Calculated properties

Calculations on Sr4AuInN2 in Amm2 with LAK (remark: doubtful: it includes the strain energy of another functional's geometry) yield an enthalpy of formation of -0.6 eV atom⁻¹.

With DFT (PBE), we obtain for ordered Mg₀.₅Zn₀.₅Se in P3m1, trigonal ((0001) biaxial strain, ε = +0.8%) (remark: without LO-TO splitting) an ω_max(Γ) of 278 cm⁻¹.

With DFT (PBEsol), we obtain for AlBAs2 in I212121 an orientationally averaged effective hole mass (harmonic average) of 0.293 m_0.

Calculations on PbO in Pmn21 (-1.6% biaxial strain in the (010) plane) with rev-vdW-DF2 yield a wavenumber of the lowest-lying optical phonon at the Brillouin zone centre (negative if imaginary) of 45.42 cm⁻¹.

Calculations on CoNiSi₄ in R3̄m, rhombohedral ((0001) biaxial strain, ε = -1.6%) with DFT (PBE) yield a cell volume per atom of 13 Å^3/atom.

Calculations on In (indium) in Im3̄m, cubic with LAK yield a mean density of states in a window of roughly ±0.2 eV centred on E_F of 0.482 states/eV per atom, an average electron speed at the Fermi level of 14.59 10⁵ m/s, a single-crystal elastic constant C11 of 17.75 GPa, a single-crystal elastic constant C12 of 17.29 GPa and a single-crystal elastic constant C44 of -2.95 GPa.

With PBE+D3(BJ), we obtain for WReSe₄ in P6̄m2, hexagonal an enthalpy of formation of -0.3 eV atom⁻¹.

Calculations on In₂ScAlN₄ in Pm, monoclinic with DFT (PBEsol) (remark: doubtful) yield an orientationally averaged effective hole mass (harmonic average) of 0.385 m_0.